| crystal | space group | functional | E$_{form}$ [eV atom⁻¹] |
|---|---|---|---|
| La4Sb2Te | I4/mmm | r2SCAN+rVV10 | -1.43 |